First-principles data

crystal	symmetry	method	volume [Å³ per atom]
TiVMoPt	F-43m	PBEsol	14.4
MgYAlGe2	P3m1	PBEsol	21.3